r2SCAN run on tetragonal WFeGa2Ge2 (P-4m2) finished: N(E) within ~0.4 eV of EF = 0.332 states/eV per atom, spin polarization ratio near the Fermi energy = -33.40 %, largest local magnetic moment (spin contribution) = 2.197 μB
PBE run on cubic K3Pb (Pm-3m) (remark: doubtful) finished: N(E) within ~0.4 eV of EF = 0.902 states/eV per atom, mixing energy relative to K and Pb in the Fm-3m structure = -6.075 meV per atom
PBEsol run on kyanite (Al2SiO5) (P-1), Ge substituting for Al (site 3 of 4), 1 in 8 finished: substitutional energy = 5.94 eV
PBEsol run on (0001)-oriented hexagonal Pb3Sn surface (P6_3/mmc), thickness t = 11.3 Å finished: vacuum work function = 3.96 eV
PBE run on (110)-oriented Nowotny–Juza LiMgAs surface, thickness t = 4.4 Å finished: IP = 4.52 eV
MACE-MPA-0 (machine-learned potential) run on zinc-blende germanium carbide (F-43m) finished: ω_max(Γ) of the simulation cell = 666.4 cm-1, mixing energy relative to Ge and C in the Fd-3m structure = 361.8 meV per atom
r2SCAN run on cubic HfZr3N4 (Pm-3m) finished: bulk modulus = 271 GPa
SevenNet-0 (machine-learned potential) run on TiSiO4 (Cmmm) finished: lowest zone-center optical phonon frequency (negative if imaginary) = 163.3 cm-1
MACE-MPA-0+D3(BJ) (machine-learned potential) run on monoclinic Sc3In2GaN6 (C2/m) finished: volume per atom = 11.5 Å3/atom
PBEsol run on (110)-oriented B2 WMo surface (Pm-3m), thickness t = 11.1 Å finished: mean nearest-neighbour distance = 2.663 Å, z_max − z_min of the slab's atomic positions = 8.775 Å, shortest interatomic distance d_min = 2.634 Å
LDA run on orthorhombic hafnium zirconate (HfZrO4) (Pmmn), (010) facet, thickness t = 3.5 Å finished: IP = 6.33 eV
PBEsol run on monoclinic TiHf3NbC5 (Cm), neutral C-site vacancy (site 4 of 5), 30-atom cell, μi = μi(pure element) finished: formation enthalpy = 1.16 eV
PBE run on (001)-oriented B1 yttrium monobismuthide surface, thickness t = 15.8 Å finished: N(E) within ~0.2 eV of EF = 0.130 states/eV per atom
PBEsol run on ThAl2 (P6/mmm), neutral Al vacancy, 36-atom cell finished: N(E) within ~0.4 eV of EF = 0.481 states/eV per atom
PET-OMat-S+D3(BJ) (machine-learned potential) run on InGaAl2As2Sb2 (Pm) finished: volume per atom = 27.3 Å3/atom
LDA run on (110)-oriented tetragonal CoAgAl2 surface (P4/mmm), thickness t = 6.0 Å finished: magnetization M = 0.05 μB per atom
LDA run on rhombohedral SnHfO3 (R-3), nanosheet, 1L finished: computed band gap = 3.41 eV
PBE+D3(BJ) run on BiSb3Te6 (Cm), sheet, 1 layer finished: IP = 4.29 eV
PBE run on Be2ZnCdSe3Te (Pmm2) finished: bulk modulus = 57 GPa
PBE run on rhombohedral BiAlO3 (R3c) finished: volume per atom = 11.4 Å3/atom
LDA+U run on rhombohedral zinc germanium dinitride (ZnGeN2) (R3m), (11-20) facet, thickness t = 6.4 Å finished: IP = 6.12 eV
PBEsol+D3(BJ) run on aluminium antimonide (AlSb), (110) thin film, about 8 Å thick, with phosphorus in place of the outermost antimony finished: computed band gap = 0.00 eV
r2SCAN run on Ca2Au2Pb (P4/mbm), (100) surface, 4.0 Å film (remark: doubtful: it includes the strain energy of another functional's geometry) finished: γ_surf = 0.84 J/m2
revPBE+D3 run on InSbSTe2 (R3m), sheet, 1 layer (remark: doubtful) finished: IP = 5.37 eV